BaIrP in P213, dilute N solute on P's site | r2SCAN | enthalpy of solution at saturation 2.04 eV | misfit volume ΔV -16.0 Å³ per solute atom
NiPtZn3Sn2 in P6_3/mmc, dilute-limit Al incorporation | r2SCAN (remark: it replaces Sn) | enthalpy of solution at saturation 0.40 eV | misfit volume ΔV -6.9 Å³ per solute atom
orthorhombic MnAl6, dilute-limit Au incorporation | r2SCAN (remark: it replaces Al) | enthalpy of solution at saturation 1.03 eV | misfit volume ΔV 4.9 Å³ per solute atom
CsCl-type RuSi in Pm-3m, dilute-limit In incorporation | r2SCAN (remark: it replaces Si) | enthalpy of solution at saturation 0.88 eV | misfit volume ΔV 7.7 Å³ per solute atom
B2 ScAl, dilute-limit Au incorporation | r2SCAN (remark: it replaces Al) | enthalpy of solution at saturation 0.43 eV | misfit volume ΔV 4.1 Å³ per solute atom
ScV2Al20 in Fd-3m, dilute P solute | r2SCAN (remark: it replaces Al) | enthalpy of solution at saturation 1.92 eV | misfit volume ΔV -0.4 Å³ per solute atom
fluorite-type NiSi2, dilute-limit Ca incorporation | r2SCAN (remark: it replaces Si) | enthalpy of solution at saturation 2.64 eV | misfit volume ΔV 13.4 Å³ per solute atom
Ta4AlC3 in P63/mmc, dilute O solute on C's site | r2SCAN | enthalpy of solution at saturation 3.09 eV | misfit volume ΔV 1.0 Å³ per solute atom
CrSi in P213, dilute Ca solute | r2SCAN (remark: it replaces Cr) | enthalpy of solution at saturation 3.12 eV | misfit volume ΔV 17.2 Å³ per solute atom
BaAg2Sn2 in I4/mmm, dilute-limit Nb incorporation | r2SCAN (remark: it replaces Ag) | enthalpy of solution at saturation 1.28 eV | misfit volume ΔV 3.0 Å³ per solute atom
CaAu3Ga in Pa-3, dilute-limit Cu incorporation | r2SCAN (remark: it replaces Ga) | enthalpy of solution at saturation 0.15 eV | misfit volume ΔV 1.5 Å³ per solute atom
CoNiSi4 in P4/mmm, dilute-limit Mn incorporation | r2SCAN (remark: it replaces Co) | enthalpy of solution at saturation 0.62 eV | misfit volume ΔV 4.4 Å³ per solute atom | magnetic moment m of the solute 1.5 Bohr magnetons
Cr2AlC MAX phase in P6_3/mmc, dilute-limit W incorporation | r2SCAN (remark: it replaces Cr) | enthalpy of solution at saturation 0.55 eV | misfit volume ΔV 5.1 Å³ per solute atom
Cu3Au-type Mn3Ge, dilute-limit La incorporation | r2SCAN (remark: it replaces Mn) | enthalpy of solution at saturation 4.31 eV | misfit volume ΔV 31.9 Å³ per solute atom | magnetic moment m of the solute 0.1 Bohr magnetons
Ta2Si in I4/mcm, dilute-limit Ag incorporation | r2SCAN (remark: it replaces Si) | enthalpy of solution at saturation 1.69 eV | misfit volume ΔV 5.9 Å³ per solute atom
L10 MnIr in P4/mmm, dilute-limit Y incorporation | r2SCAN (remark: it replaces Mn) | enthalpy of solution at saturation 2.40 eV | misfit volume ΔV 14.1 Å³ per solute atom
SrRuO3 in Pnma, dilute-limit As incorporation | r2SCAN (remark: it replaces Ru) | enthalpy of solution at saturation 2.07 eV | misfit volume ΔV -3.9 Å³ per solute atom
Mn3Sn2 in Pnma, dilute Cu solute | r2SCAN (remark: it replaces Mn) | enthalpy of solution at saturation 0.19 eV | misfit volume ΔV -1.2 Å³ per solute atom
Co23B6 in Fm-3m, dilute-limit P incorporation | r2SCAN (remark: it replaces Co) | enthalpy of solution at saturation 0.57 eV | misfit volume ΔV -1.9 Å³ per solute atom
Hf2AlSi2 in Immm, dilute B_Si | r2SCAN | enthalpy of solution at saturation 0.99 eV | misfit volume ΔV -8.2 Å³ per solute atom
Ti2AlN in P63/mmc, dilute In solute | r2SCAN (remark: it replaces Al) | enthalpy of solution at saturation 0.10 eV | misfit volume ΔV 4.3 Å³ per solute atom
MnCu7 in Fm-3m, dilute-limit Se incorporation | r2SCAN (remark: it replaces Mn) | enthalpy of solution at saturation 1.87 eV | misfit volume ΔV 3.9 Å³ per solute atom
ordered Sn0.75Ge0.25 in P-4m2, dilute-limit Ga incorporation | r2SCAN (remark: it replaces Ge) | enthalpy of solution at saturation -0.12 eV | misfit volume ΔV -1.4 Å³ per solute atom
Fe2MnAl in I4mm, dilute Cu solute | r2SCAN (remark: it replaces Mn) | enthalpy of solution at saturation 0.23 eV | misfit volume ΔV -1.0 Å³ per solute atom